First-principles data

With RPBE//rev-vdW-DF2, we obtain for the reaction Ni(tmeda)Cl2* + Al* → Ni(tmeda)Cl* + AlCl* on Al/Ni-terminated NiAl(110) (tmeda: tetramethylethylenediamine) an activation energy relative to the separately adsorbed reactants of 0.02 eV.

With HSE06 (partly with r2SCAN force constants) + T-matrix and Boltzmann transport, we obtain for Zr on Ga's site in zinc-blende GaP (space group F-43m) (charge +1, no free-carrier scattering, 1e20 defects/cm³) (remark: the same calculation in r2SCAN missed its lab check on dopants that give free carriers; the defect's scattering is probably a little low; from a small supercell, whose images affect the defect strongly) a ⟨τ_ph-def⁻¹⟩ at 0.5 THz of 0.035 ns⁻¹, a ⟨τ_ph-def⁻¹⟩ at 1 THz of 0.65 ns⁻¹, a ⟨τ_ph-def⁻¹⟩ at 1.5 THz of 4.7 ns⁻¹, a ⟨τ_ph-def⁻¹⟩ at 2 THz of 33 ns⁻¹ and a ⟨τ_ph-def⁻¹⟩ at 3 THz of 86 ns⁻¹.